DFT (r2SCAN) predicts that Zn3Sb4O6F6 in I-43m has a shear modulus of 29.8 GPa, a Young's modulus of 79.7 GPa, a Poisson ratio of 0.34, a density of 5.45 g/cm³, a hydrostatic bulk modulus of 81.3 GPa and a universal anisotropy index of 0.06.